First-principles data

Compound	Case	Functional	Remark	¹¹⁵In nuclear quadrupole coupling constant (C_Q) [MHz]
a-InGaZnO4	In atom (bonded to 6 O; 3.71 Å from the defect) at interstitial H (charge -1; as H on metal; nearest metals Zn at 1.7 Å, In at 1.8 Å, Zn at 2.8 Å, In at 2.8 Å and Ga at 2.9 Å)	LAK on r²SCAN geometries	such values missed their lab check, which had only other elements; a learned potential made the glass; usually not the lowest form at this charge	-319